Simulation summary

Ni (nickel) (space group Fm-3m), (11 -1 1) facet, miscut from (100), without reconstruction by r2SCAN+rVV10 on rescaled PBEsol geometries (remark: not checked against measurements) → workfunction 4.9 eV
TiN (space group Fm-3m), cleavage through a sheet of Fe on Ti sites in the (100) plane, 2.79 Fe per nm² or 1 per 4 primitive cells of the plane, neutral cell, cut between atomic planes 2.12 Å apart, with Ti and N outermost on both sides, with Fe on the relaxed surface after cleaving by r²SCAN → workfunction (of the face with Fe) 3.0 eV